AsGa, boron–hydrogen defect pair (B_Ga–H_i), charge +1, Cs symmetry
functional: PBEsol at r2SCAN's lattice
remark: the structure may be metastable in r2SCAN
H–As bond length at the defect (64-site supercell, single k-point): 1.562 angstrom
average B–As bond length (4 bonds of the defect B, 64-site supercell, single k-point): 2.149 angstrom